Calculations on the gas-phase dissociative electron attachment e⁻ + ZrCl4(NMe3) → ZrCl3(NMe3) + Cl⁻ with B2GP-PLYP-D3(BJ)//ωB97X-D3(BJ) (remark: not checked against measurements) yield a thermochemical threshold energy at 0 K of 1.26 eV.

With B2GP-PLYP-D3(BJ)//ωB97X-D3(BJ), we obtain for the gas-phase ion-pair formation e⁻ + TiCl(NMe2)2 → Ti(NMe2)2⁺ + Cl⁻ + e⁻ (remark: not checked against measurements) a thermochemical threshold energy at 0 K of 7.32 eV.

With PBE0-D3(BJ)//ωB97X-D3(BJ), we obtain for the gas-phase ion-pair formation e⁻ + Si(iPr)Cl2 → Si(iPr)Cl⁺ + Cl⁻ + e⁻ (remark: not checked against measurements) a thermochemical threshold energy at 0 K of 8.05 eV.

Calculations on dissociative electron ionisation of isolated SnF2(NH2)2 (products: SnF2(NH2), NH2⁺, 2 e⁻) with PBE0-D3(BJ)//ωB97X-D3(BJ) (remark: not checked against measurements) yield a thermochemical threshold energy at 0 K of 14.02 eV.

Calculations on the gas-phase dissociative ionization e⁻ + ZnMe(SiMe3) → ZnMe + SiMe3⁺ + 2 e⁻ with PBE0-D3(BJ)//ωB97X-D3(BJ) (remark: not checked against measurements) yield a thermochemical threshold energy at 0 K of 9.02 eV.

Calculations on the gas-phase dissociative ionization e⁻ + SnH3(NHMe) → SnH3⁺ + NHMe + 2 e⁻ with B2GP-PLYP-D3(BJ)//ωB97X-D3(BJ) (remark: not checked against measurements) yield a thermochemical threshold energy at 0 K of 10.38 eV.

With B2GP-PLYP-D3(BJ)//ωB97X-D3(BJ), we obtain for the loss of F⁻ from FeF2 on gas-phase electron attachment to leave neutral FeF (remark: not checked against measurements; a ground state's spin is unsure) a thermochemical threshold energy at 0 K of 2.33 eV.

With CCSD(T)//ωB97X-D3(BJ), we obtain for the gas-phase dissociative electron attachment e⁻ + SiCl2(OiPr) → SiCl(OiPr) + Cl⁻ (remark: not checked against measurements) a thermochemical threshold energy at 0 K of -0.88 eV.

With B2GP-PLYP-D3(BJ)//ωB97X-D3(BJ), we obtain for the gas-phase dissociative ionization e⁻ + Si(NEtMe)(OMe)2 → Si(NEtMe)(OMe)⁺ + OCH3 + 2 e⁻ (remark: not checked against measurements) a thermochemical threshold energy at 0 K of 10.59 eV.

Calculations on the gas-phase electron-impact dissociative ionization e + H2S → SH⁺ + H + 2e with CCSD(T)//ωB97X-D3(BJ) (remark: not checked against measurements) yield a thermochemical threshold energy at 0 K of 14.19 eV.

With PBE0-D3(BJ)//ωB97X-D3(BJ), we obtain for the gas-phase dissociative electron attachment e⁻ + TaCl3(OtBu) → TaCl3 + OtBu⁻ (remark: not checked against measurements; a ground state's spin is unsure) a thermochemical threshold energy at 0 K of 2.99 eV.

Calculations on the gas-phase dissociative ionization e⁻ + InCpMe → InCp⁺ + CH3 + 2 e⁻ with CCSD(T)//ωB97X-D3(BJ) (remark: not checked against measurements) yield a thermochemical threshold energy at 0 K of 8.03 eV.

With r2SCAN-D4//ωB97X-D3(BJ), we obtain for the gas-phase dissociative electron attachment e⁻ + NHEt → C2H5⁻ + NH (parent molecule: ethylaminyl radical) (remark: not checked against measurements) a thermochemical threshold energy at 0 K of 3.66 eV.

With PBE0-D3(BJ)//ωB97X-D3(BJ), we obtain for dissociative electron ionisation of isolated SnH2(CO) (products: SnH2, CO⁺, 2 e⁻) (remark: not checked against measurements) a thermochemical threshold energy at 0 K of 14.52 eV.

With ωB97M-V//ωB97X-D3(BJ), we obtain for the gas-phase dissociative ionization e⁻ + ZrCp2Me → ZrCp2 + CH3⁺ + 2 e⁻ (remark: not checked against measurements) a thermochemical threshold energy at 0 K of 12.69 eV.

Calculations on the gas-phase dissociative ionization e⁻ + GeH2(C2H4) → GeH2 + C2H4⁺ + 2 e⁻ with PBE0-D3(BJ)//ωB97X-D3(BJ) (remark: not checked against measurements) yield a thermochemical threshold energy at 0 K of 11.13 eV.